Calculated properties

HISS predicts that the indium vacancy near the interface between Al2O3 and As-terminated In0.5Ga0.5As(001) (8.4 Å into the In0.5Ga0.5As from interface 2, the lower As-terminated (001) face of In0.5Ga0.5As against Al2O3, at a site bonded to 4 As) (remark: one site in one model; shallow levels aren't counted; the defect moves or rebonds away from this site) has a stable charge state at the VBM of In0.5Ga0.5As of 3 e and a stable charge q at the In0.5Ga0.5As conduction-band edge Fermi level position of -3 e. TASK gives P substituting for In near the pseudomorphic In0.5Ga0.5As/InP(001) interface (1.0 Å into the InP from interface 1, at a site bonded to 2 As + 2 P) (remark: one site in one model; shallow levels aren't counted) a stable charge state at the VBM of In0.5Ga0.5As of 2 e and a stable charge q at the In0.5Ga0.5As conduction-band edge Fermi level position of 0.00 e.